Calculated properties

We ran DFT (r2SCAN) on a Cr substitutional on Mg in AlB2-type magnesium diboride (No. 191) (sublattice concentration 1/8) and found that its lattice parameter a is 3.055 Å, its c-axis lattice parameter is 3.447 Å, its average nearest-neighbor distance at the 12-coordinate dopant site is 2.428 Å and its change in cell volume per atom is -2.633 %.